We ran CCSD(T)//ωB97X-D3(BJ) on the CFBr⁻ + I dissociation channel of electron attachment to an isolated CFBrI molecule (remark: not checked against measurements) and found that its thermochemical threshold energy at 0 K is -0.05 eV.